Simulation summary

bixbyite scandium oxide, diffusion of the N_O-V_O complex, q = +1 by RPA+ on HSE06's orbitals (remark: this method missed its lab check) -> migration barrier (in all three dimensions) 1.69 eV
zinc-blende gallium arsenide (#216), migration of the titanium interstitial, q = +2, unpaired electrons: 2 by r2SCAN -> migration barrier (in all three dimensions) 1.32 eV
bcc tungsten (#229), diffusion of the Sn_W-V_W complex by r2SCAN -> migration barrier (in all three dimensions) 2.41 eV, top of the highest hop in which the guest moves 0.55 eV, activation energy of diffusion 5.16 eV, vacancy formation energy 3.67 eV, solute-vacancy binding energy (positive if they attract) 0.92 eV
ZrO2, He migration by the interstitial mechanism, monoclinic, charge 0 by CCSD(T) embedded in RPA+ (remark: this method missed its lab check) -> migration barrier (within the (1 0 0) plane) 1.65 eV
zinc-blende boron arsenide, migration of the iron interstitial, q = 0, unpaired electrons: 2 by RPA+ on r²SCAN's orbitals (remark: this method missed its lab check) -> migration barrier (in all three dimensions) 2.09 eV
diamond-cubic silicon, diffusion of the O_Si-V_Si complex, q = 0, unpaired electrons: 2 by r2SCAN (remark: If the spin changes on the way, to 0 unpaired electrons, the barrier in r2SCAN could be as low as 1.97 eV; If the spin changes on the way, to 0 unpaired electrons, the barrier in HSE06 could be as low as 2.16 eV; In r2SCAN, in the smaller cell, this record's own spin lies at only 1.89 eV at the highest saddle of the path with 0 unpaired electrons; this method missed its lab check) -> migration barrier (in all three dimensions) 2.25 eV
diamond-cubic carbon, migration of the aluminum interstitial, q = +3 by HSE06 -> migration barrier (in all three dimensions) 1.96 eV
4H-silicon carbide (#186), diffusion of the Bi_Si-V_Si complex, q = -2, unpaired electrons: 1 by r2SCAN -> migration barrier (within the (0 0 1) plane) 3.15 eV, top of the highest hop in which the guest moves 1.51 eV, upper bound on the migration barrier (in all three dimensions) 4.21 eV